Computed values

Formula  System  Functional  E_vac − E_CBM [eV]
Hf2SSe3  2D sheet  PBE+D3(BJ)  5.1